Task: estimate the OFR2 result for C6Mo5W (P-6m2).
Answer: density of states within about 0.4 eV of the Fermi level 0.218 states/eV per atom